DFT results

Within PET-OMat-S (machine-learned potential), Sc1 Sr1 Zn4 in Pmmm, No. 47 is found to have an energy of formation of -0.24 eV per atom.
Within DFT (PBEsol), Sn1 Te4 Zn3 in I-42m, No. 121 is found to have an energy of formation of -0.22 eV per atom.
La1 Mo1 N3 in Pmc2_1, No. 26 was studied in DFT-LDA (remark: doubtful: it includes the strain energy of another functional's geometry), where its energy of formation equals -1.22 eV per atom.
Au2 Cd1 Si1 Te4 in I-42m, No. 121 was studied in PET-OMAD-S+D3(BJ) (machine-learned potential), where its energy of formation equals 0.05 eV per atom.
Within DFT (PBEsol), As2 O2 S3 Sr2 in C2/m, No. 12 is found to have an energy of formation of -1.52 eV per atom.
2H-TaTe2 was studied in SCAN (remark: doubtful: it includes the strain energy of another functional's geometry), where its energy of formation equals -0.32 eV per atom.
Within DFT (PBEsol), Ba1 Cd1 O1 Po1 in P6_3mc, No. 186 is found to have an energy of formation of -1.44 eV per atom.
Within r2SCAN meta-GGA, Mg4CdZnO6 in P-3m1 is found to have an energy of formation of -2.46 eV per atom.
Within DFT-LDA, Cs2 I2 K2 O1 in I4/mmm, No. 139 (remark: doubtful: it includes the strain energy of another functional's geometry) is found to have an energy of formation of -1.62 eV per atom.
I4 Li1 Na2 Tl1 in Cmmm, No. 65 was studied in DFT (PBEsol), where its energy of formation equals -1.22 eV per atom.
Within DFT-LDA, Au2 Ga2 La1 in I4/mmm, No. 139 is found to have an energy of formation of -0.71 eV per atom.
NaScRuH6 in F-43m was studied in RPA@r²SCAN, where its energy of formation equals -0.41 eV per atom.
Within r²SCAN+rVV10, Ca1 Mg3 O2 S2 in C2, No. 5 is found to have an energy of formation of -2.32 eV per atom.
Ba2 Co1 N1 Zn1 in P4/mmm, No. 123 was studied in r2SCAN meta-GGA, where its energy of formation equals -0.29 eV per atom.
Within PET-OMat-S (machine-learned potential), Ag1 Na1 S4 Y2 in Pm, No. 6 is found to have an energy of formation of -1.57 eV per atom.
Within SCAN, Ge2 Ni2 Pd1 Ti1 in P4mm, No. 99 (remark: doubtful: it includes the strain energy of another functional's geometry) is found to have an energy of formation of -0.51 eV per atom.